{"compound": "NbP(001) on a SiGe(110) substrate", "method": "r2SCAN+rVV10", "shortest distance across [Å]": 2.59, "interface dipole [eV]": -0.725}
{"compound": "CoPt(101) on a SnSe(100) [Pnma] substrate", "method": "r2SCAN+rVV10", "remark": "this method failed a lab check: work of separation", "work of separation [J/m²]": 1.31}